First-principles data

Calculations on a neutral W vacancy (V_W) (site 1 of 3) in tetragonal W5Mo3 in P4/mmm (supercell size: 32 atoms, chemical potential limit: Mo-rich) with r2SCAN yield a defect formation energy of 3.35 eV.

With EV93, we obtain for the tetragonal ZrTi3N4 (100) surface in I4/mmm (8.6-Å-thick slab) a density of states within about 0.2 eV of the Fermi level of 0.527 states/eV per atom.

With PET-OMat-S (machine-learned potential), we obtain for rhombohedral InAu2SbBi2 in R3m an elastic constant C11 of 68.09 GPa, an elastic constant C12 of 59.32 GPa, an elastic constant C13 of 62.70 GPa, an elastic constant C33 of 69.68 GPa and an elastic constant C44 of 9.09 GPa.

Calculations on MgGa in P-1 with r2SCAN yield a calculated band gap of 0.00 eV.

With PET-OMat-S+D3(BJ) (machine-learned potential), we obtain for the tetragonal Li2SnF6 (001) surface in P42/mnm (18.4-Å-thick slab) a surface energy of 0.40 J/m².

With r2SCAN+rVV10, we obtain for a neutral Zr vacancy (V_Zr) in tetragonal Zr4Ru in I4/m (supercell size: 25 atoms, chemical potential limit: Ru-rich) (remark: doubtful: it includes the strain energy of another functional's geometry) a defect formation energy of 2.39 eV.

Calculations on the orthorhombic CuInTe2 (100) surface in Pmn21 (11.0-Å-thick slab) with HISS+SOC yield an electron affinity of 3.87 eV.

With HSE06, we obtain for S at the As position (S_As) in tetragonal B3As2Sb in I-4m2 (on 1 of 10 sublattice sites) a calculated widest gap near the Fermi level of 1.252 eV and a calculated gap between filled and empty levels of 0.000 eV.

Calculations on a neutral Zr vacancy in Zr2NiAl8 in P4/mmm (33-atom cell, from the pure elements) with r2SCAN yield a defect formation energy of 1.99 eV.

Calculations on C at the O position (C_O) in tetragonal CdIn2O4 in I41/amd (on 1 of 16 sublattice sites) with DD-RSH-CAM yield a calculated widest gap near the Fermi level of 1.658 eV, a calculated gap between filled and empty levels of 1.658 eV, a net spin moment of the cell of 2 μB and a largest spin moment on one atom of 0.748 μB.

Calculations on Ni substituting for Mg in rock-salt MgSe in Fm-3m (1 in 27) with r2SCAN+rVV10 yield a net spin moment of the cell of 2 μB and a largest spin moment on one atom of 1.454 μB.

With BEEF-vdW, we obtain for the cubic PdCuZnAl (110) surface in F-43m (8.4-Å-thick slab) a density of states within about 0.2 eV of the Fermi level of 0.347 states/eV per atom.

With PET-OMat-S (machine-learned potential), we obtain for rhombohedral Cs4KCuBi2 in R-3m a shear modulus (Hill average) of 3.38 GPa, a Young's modulus (Hill average) of 9.17 GPa, an elastic constant C11 of 18.74 GPa, an elastic constant C12 of 9.74 GPa, an elastic constant C13 of 2.52 GPa and an elastic constant C33 of 29.35 GPa.

Calculations on tetragonal ScZr4TiSi4 in P4/m with PBEsol yield a density of states within about 0.4 eV of the Fermi level of 0.830 states/eV per atom.

Calculations on monoclinic Ba3NF3 in P21/m with PET-MAD-S 1.6 (machine-learned potential) yield a shear modulus (Hill average) of 22.81 GPa, a Young's modulus (Hill average) of 58.67 GPa, a Poisson's ratio (Hill average) of 0.286, a longitudinal speed of sound in a polycrystal of 3.906 km/s, a transverse speed of sound in a polycrystal of 2.139 km/s and an elastic Debye temperature of 249.8 K.

Calculations on a (101)-oriented film of Ti3RuZn2 (approximately 9 Å thick, {310} in cubic notation, with hafnium replacing the outermost titanium) with r2SCAN yield a density of states within about 0.2 eV of the Fermi level of 0.548 states/eV per atom, a spin polarisation near the Fermi level of -23.00 % and a largest spin moment on one atom of 1.197 μB.